Simulation summary

| compound | symmetry | case | functional | remark | result | observed |
|---|---|---|---|---|---|---|
| post-perovskite iron sesquioxide | - | - | MS-B86bl | - | maximum atom-resolved spin moment 3.996 Bohr magnetons | Fe2O3 (α, corundum, R-3c): ordered moment = 5 μB (for Fe, approximate, neutron diffraction) |
| Al4As3GaP2 | I-4m2, No. 119 | - | HSE06 | - | calculated direct band gap 2.304 eV; G_Hill 48.26 GPa; VRH-averaged elastic modulus E 120.4 GPa; elastic modulus C11 151.5 GPa; elastic modulus C12 27.06 GPa; elastic modulus C13 57.75 GPa | - |
| ZrPdAgTl | F-43m | - | LDA | - | calculated electronic band gap 0.00 eV | - |
| Br6KOs | R-3m, No. 166 | at 1 GPa | HSE06 | - | calculated electronic band gap 1.02 eV | - |
| Mg2O7Ta2 | C2/m, No. 12 | - | WC | - | calculated electronic band gap 3.86 eV | - |
| CuMo5 | C2/m, No. 12 | - | MACE-MPA-0 (machine-learned potential) | without LO-TO splitting | ω_max(Γ) 197 cm⁻¹ | - |
| Mn2Mo3Ni3Pt2 | P4/mmm, No. 123 | - | PBEsol+SOC | - | magnetic moment per atom 0.75 μB/atom | - |
| AsBa4I5 | Immm, No. 71 | - | HSE06 | - | calculated electronic band gap 2.20 eV | - |
| Ag3C | P6322, No. 182 | - | rSCAN | - | V/N 15.5 Å^3/atom | - |
| MnPt12Ti3 | Im-3m, No. 229 | - | MACE-MPA-0 (machine-learned potential) | - | speed of sound (longitudinal, polycrystalline) 4.733 km s⁻¹; transverse acoustic velocity vT in polycrystalline form 2.481 km s⁻¹; ΘD (elastic) 332.6 K | - |
| GdPd2P2 | I4/mmm | - | PBEsol | - | E_form -1.04 eV/atom | - |
| Mn4Sb2AsP | P-3m1 | - | SevenNet-0 (machine-learned potential) | - | G_Hill 25.29 GPa; VRH-averaged elastic modulus E 68.34 GPa; elastic modulus C11 129.6 GPa; elastic modulus C12 94.63 GPa; elastic modulus C13 55.74 GPa; elastic modulus C33 74.97 GPa | - |
| CuHfNiSn4Zr | Pmm2, No. 25 | - | LDA | - | calculated electronic band gap 0.00 eV | - |
| FeTa2W | P4/mmm, No. 123 | spins ferromagnetic | BLYP+SOC | - | magnetic moment per atom 0.13 μB/atom | - |
| niobia | Pnma, No. 62 | - | LC-ωPBE | - | threshold energy for strong absorption (10 per micrometer) 10.47 eV; reflectance at 589 nm 7.802 %; n(589 nm) 1.775; absorption index k at 589 nm 0.000; n(193 nm) 1.906; absorption index k at 193 nm 0.000 | Nb2O5 (B, C2/c): refractive index = 2.64 (at 632.8 nm) |
| S4Sn3Te2 | P3m1, No. 156 | +1% biaxial strain in the (0001) plane | SCAN+rVV10 | - | DOS within ~0.2 eV of EF 0.241 states/eV per atom; strain energy 1.600 meV atom⁻¹; mean in-plane stress (negative in compression) 0.933 GPa | - |
| AsHfSbZr | P63mc, No. 186 | - | AM05 | - | DOS within ~0.4 eV of EF 0.295 states/eV per atom | - |
| Nb5Ir | Cmmm | at 4 GPa | PBEsol | - | V/N 16.5 Å^3/atom | - |
| Ag2B2S3Se | P1, No. 1 | P1 order with 40% unlike pairs | PET-OMat-S+D3(BJ) (machine-learned potential) | doubtful: a label or description may not fit the structure that was computed | ΔE relative to the C2 ordered structure (46% unlike pairs) 4.313 meV atom⁻¹ | - |
| Al3GaRu2 | C2, No. 5 | - | B1WC | - | calculated electronic band gap 0.81 eV | - |
| BiLiO6Sc2 | R3, No. 146 | -2.25% biaxial strain in the (0001) plane | AM05 | doubtful | electron band mass 1.33 m_e | - |
| Co4Fe3Pt3 | P3m1, No. 156 | - | r2SCAN | - | DOS within ~0.2 eV of EF 0.656 states/eV per atom; near-EF spin polarization -54.43 %; maximum atom-resolved spin moment 3.019 Bohr magnetons | - |
| Cu2GeV | I4/mmm, No. 139 | -2% uniaxial strain along [110] | PBEsol+DMFT | - | max. long-lived d moment (PM state) 1.062 Bohr magnetons; largest instantaneous d-shell magnetic moment 2.167 Bohr magnetons; quasiparticle mass enhancement 1.917 | - |
| Ni7Rh3 | C2/m, No. 12 | -2% biaxial strain in the (100) plane | PBEsol | - | first-shell Rh bond distance (max.) 2.610 Å; lattice strain Δd/d0 of the (100) planes 1.666 % | - |
| AlPd2 | P63/mmc, No. 194 | - | BEEF-vdW | - | calculated electronic band gap 0.00 eV | - |
| anti-CdI2-type Ti2O | P-3m1 | +4.5% shear strain between [0001] and [1-100] | LDA (VWN) | - | DOS within ~0.2 eV of EF 0.373 states/eV per atom; mean carrier speed at the Fermi energy 3.720 10⁵ m/s | - |
| Al2In3NSb4 | C2, No. 5 | - | r2SCAN | - | density 5.478 g/cm^3; average nearest-neighbor distance 2.386 Å; lattice parameter a 13.22 Å; unit-cell parameter b 6.046 Å; c-axis lattice parameter 9.477 Å; ∠(a, c) of the conventional cell 134.0 deg | - |
| Al2Cu2InSc2Sn | Cmmm, No. 65 | +0.75% biaxial strain in the (100) plane | PBEsol | - | DOS within ~0.2 eV of EF 0.452 states/eV per atom; strain energy 0.965 meV atom⁻¹; mean in-plane stress (negative in compression) 1.193 GPa | - |
| cobalt digermanide | Cmce, No. 64 | +2% uniaxial strain along [100], other dimensions held | PBEsol | - | DOS within ~0.4 eV of EF 0.462 states/eV per atom; strain energy 4.041 meV atom⁻¹; applied uniaxial stress (σ > 0 for tension) 4.695 GPa | - |
| MgS2Zn | P-4m2, No. 115 | - | HSE06 | - | calculated electronic band gap 3.79 eV | - |
| Cu2SiSe3 | Cc | -0.8% biaxial strain in the (010) plane | PBEsol | - | calculated direct band gap 0.319 eV | - |
| As2La2MnS2Zn | P-4m2, No. 115 | -0.5% biaxial strain in the (100) plane | HSE06 | - | magnetic moment per atom 0.00 μB/atom | - |